Q: What does hybrid DFT (HSE06) give for interstitial Si diffusion in zinc blende indium phosphide (2+ charge state)?
A: The migration barrier (in all three dimensions) is 1.30 eV.

Q: What does r2SCAN+rVV10 give for the (100) facet of AgCuBaSb2 (space group P4/nmm) (outermost layer AgCuBaSb2, subsurface AgCuBaSb2)?
A: The tensile surface stress averaged over directions is 1.4 N/m.

Q: What does DFT (r2SCAN) give for the (100) surface of MnCoSb (space group Fm-3m) (ending in Mn4Sb4 over 4 Co)?
A: The work function is 4.03 eV.

Task: estimate the DFT (r2SCAN) result for a neutral Ni vacancy in ErNiC2 (space group Amm2) (Ni-rich).
Answer: formation energy 1.91 eV